Task: estimate the DFT-r2SCAN result for cubic TaCoGa8 (No. 221).
Answer: magnetization M 0.00 μB per atom

Q: What does DFT-r2SCAN give for tetragonal KBaRe2O6 (No. 123)?
A: The magnetization M is 0.00 μB per atom.